compound	symmetry	case	method	remark	substitution energy [eV]
SrFe2In3	Cmcm	Ru substituting for Fe, 1 in 8	MACE-MPA-0 (machine-learned potential)	not the ground state	-0.44